{"formula": "orthorhombic Sc₆Co₅Ru", "sg": "Immm", "xc": "r²SCAN", "shear modulus μ [GPa]": 67.8, "E-modulus [GPa]": 167, "Poisson ratio": 0.23, "theoretical density [g/cm^3]": 5.89, "bulk modulus of elasticity [GPa]": 105, "universal anisotropic index": 0.09}
{"formula": "Na2MnU2(C2O4)6·4H2O", "sg": "P-1", "xc": "r2SCAN+U", "mean atomic volume [A^3/atom]": 11.1}
{"formula": "Sr2Pd6GeSb", "sg": "C2/m", "xc": "r²SCAN", "Pd–Ge nearest-neighbor distance [Å]": 2.47, "Pd–Sb nearest-neighbor distance [Å]": 2.63, "Sr–Pd nearest-neighbor distance [Å]": 3.17}
{"formula": "SrBiNbO6", "sg": "P-31c", "xc": "r2SCAN shifted to the HSE06 gap", "zero-frequency electronic refractive index": 2.09, "high-frequency dielectric constant": 4.37, "n(589 nm)": 2.19, "long-wavelength birefringence": 0.221, "birefringence Δn at 589 nm": 0.274, "νd": 14}
{"formula": "tetragonal Rh₃Ga₂Al", "sg": "P4/mmm", "xc": "r²SCAN", "450 nm reflectance [%]": 46, "550 nm reflectance [%]": 43, "633 nm reflectance [%]": 43, "650 nm reflectance [%]": 44}
{"formula": "rhombohedral FeAlO₃", "sg": "R3̄", "xc": "r2SCAN+U shifted to the HSE06 gap", "zero-frequency electronic refractive index": 2.03, "high-frequency dielectric constant": 4.11, "n(589 nm)": 2.09, "long-wavelength birefringence": 0.031, "birefringence Δn at 589 nm": 0.034, "νd": 20}
{"formula": "monoclinic Pd₈Ge₂S", "sg": "C2/m", "xc": "r²SCAN", "mean Bader charge on palladium atoms [e]": -0.08, "mean Bader charge on germanium atoms [e]": 0.54, "mean Bader charge on sulfur atoms [e]": -0.41}
{"formula": "tetragonal HfCo₄Al₈", "sg": "I4/mmm", "xc": "r²SCAN", "N(EF) [per eV per atom]": 0.49}
{"formula": "tetragonal Sc₂IrO₆", "sg": "P4₂/mnm", "xc": "r²SCAN", "ratio of bulk modulus to shear modulus": 2.52, "longitudinal wave speed cL [km s⁻¹]": 7.06, "vt [km s⁻¹]": 3.60, "average speed of sound [km s⁻¹]": 4.03, "θ_Debye [K]": 529, "minimum lattice thermal conductivity [W/m-K]": 1.5}
{"formula": "monoclinic Y₆GeP₂S₃", "sg": "C2/m", "xc": "r²SCAN", "CIE L*": 58, "a* coordinate in CIELAB color space": 2, "CIE b*": -1, "C* value in CIELAB color space": 2}
{"formula": "triclinic C₇H₁₂Cl₂O", "sg": "P1̄", "xc": "r2SCAN+rVV10 shifted to the HSE06 gap", "E_onset (direct absorption, α = 1/μm) [eV]": 6.14, "theoretical absorption onset energy minus bandgap [eV]": 0.65, "E_onset (direct absorption, α = 10/μm) [eV]": 7.20, "direct-transition absorption coefficient α(589 nm) [per μm]": 0.00, "ideal PCE at 0.5 μm absorber thickness (direct transitions only) [%]": 0.0}
{"formula": "orthorhombic SrMnOS", "sg": "Pnma", "xc": "r²SCAN", "highest spin moment in any atom-centred sphere [μ_B]": 3.73, "min E(other magnetic orders) − min E(altermagnetic orders) [meV per magnetic atom]": -48}
{"formula": "orthorhombic RaYbAgSe₃", "sg": "Cmcm", "xc": "r2SCAN+rVV10", "theoretical E_gap [eV]": 0.00}
{"formula": "AcTeI", "sg": "Pmmn", "xc": "r2SCAN+rVV10", "valence-band density-of-states effective mass [m_e]": 1.6, "effective density of states for holes at room temperature [cm^-3]": 5e+19, "E(VB) − E(VB−1) [eV]": 0.17}
{"formula": "orthorhombic La₈CoNiIr₂", "sg": "Cmmm", "xc": "r²SCAN", "average Bader volume per La atom [Å3]": 31.7, "average Bader volume per Co atom [Å3]": 30.6, "average Bader volume per Ni atom [Å3]": 32.2, "average Bader volume per Ir atom [Å3]": 38.5}
{"formula": "monoclinic YZrNi₂", "sg": "P2₁/m", "xc": "r²SCAN", "interband contribution to ε2 at 3 eV": 15, "interband contribution to ε2 at 5 eV": 8.3}